DFT results

added oxygen atom in amorphous Hf41Si11N48, averaged over cells, highest saddle of the easiest percolating path
functional: r²SCAN
remark: a learned potential made the glass
distance from O to the nearest host atom: 1.73 angstrom
O coordination number: 3.3